DFT results

ZrSiO4 [I41/amd], Pd migration by the interstitial mechanism, zircon-type, charge +2
functional: DFT-HSE06
migration energy (E_m) parallel to [0 0 1]: 0.92 eV

MgHgSi2P4 [I-4], Si on Mg's site
functional: r2SCAN with HSE06 band edges
emission bandwidth at 300 K for hole capture by a center of charge +1: 0.34 eV

CaCu5-type YCo5, (0001)-oriented surface, 3 Co termination above YCo2 and, on the other side, YCo2 termination above 3 Co
functional: DFT-r2SCAN
average surface energy of the two slab faces: 2.24 J m-2
average isotropic surface stress (positive = tensile): 0.4 N/m

cubic Hf6Pd7Al16 [Fm-3m], neutral vacant Pd site, site 4a at 0 0 0, Pd-rich
functional: DFT-r2SCAN
energy of formation: 2.65 eV

monoclinic BeP2 [C2/c], diffusion of interstitial Be, ion charge: 2, path: the easiest
functional: HSE06 on a learned potential's paths
diffusion energy barrier: 0.57 eV

triclinic CaHfTi2O7 [P-1], vacant Ti site, site 2i at 0.08 0.48 0.25
functional: r2SCAN with HSE06 band edges
number of unpaired electrons in the +4 charge state: 0.00
number of unpaired electrons in the +3 charge state: 1
number of unpaired electrons in the +2 charge state: 0.00
number of unpaired electrons in the +1 charge state: 1
number of unpaired electrons in the 0 charge state: 2
number of unpaired electrons in the -3 charge state: 1

monoclinic KHTeOF4 [P21], (10-1)-oriented surface, 2 F termination above Te, from the bulk band edges
functional: DFT-HSE06
valence band maximum below the vacuum level: 8.14 eV

tetragonal SrSnO3 [I4/mcm], (100) surface, ending in O over SrSnO, from the bulk band edges
functional: DFT-r2SCAN
CBM depth below vacuum: 4.31 eV

Hg3CdS4 [Pmn21], S on Cd's site
functional: r2SCAN+rVV10 with HSE06 band edges
remark: further charges may be stable
number of unpaired electrons in the +2 charge state: 0.00
number of unpaired electrons in the +1 charge state: 1
number of unpaired electrons in the 0 charge state: 0.00

ZrSe2S [P21/m]
functional: r2SCAN+rVV10
layer thickness between outermost atomic planes: 6.44 angstrom
layer strain upon isolation from the bulk: 0.0 %
center-to-center distance between adjacent layers in the bulk: 9.44 angstrom
minimum interlayer atom–atom distance: 3.77 angstrom

RuZr0.5Si0.5 [Pm-3m], randomly substituted solid solution
functional: DFT-r2SCAN
average volume per atom: 14.8 Å³ per atom

Heusler Ni2MnGe [Fm-3m], (111) surface, ending in Mn over Ni and, on the other side, ending in Ni over Ge
functional: DFT-r2SCAN
average surface energy of the two slab faces: 1.65 J m-2
average isotropic surface stress (positive = tensile): 2.9 N/m